FE o-phase ZrO2 (Pca2_1) containing clusters of adjacent substitutional La atoms (12.5% of cations) and compensating O vacancies (3.12% of O sites), σ = 0, Zr28La4O62 supercell by r2SCAN+rVV10 (remark: the polar phase is strongly distorted) → average Z*_Born(La) 4.27 e, average Z*_Born(Zr) 5.35 e, average Z*_Born(O) -2.69 e